Computed values

* glassy InGaZnO<sub>4</sub>, O atom (neighbours Ga at 1.86 Å (which has 5 O), Ga at 1.88 Å (4 O), In at 2.31 Å (4 O), In at 2.42 Å (6 O); 3.77 Å from the defect) at an O vacancy (charge 0; the missing O was bonded to 3 In and 1 Zn; nearest metals In at 1.7 Å, Zn at 1.7 Å, In at 2.3 Å, In at 2.6 Å and Ga at 3.6 Å): HSE06 ΔSCF on r²SCAN geometries (remark: not checked against measurements; a learned potential made the glass) O 1s core-level shift (CLS) from the mean O binding energy in the pristine film 0.27 eV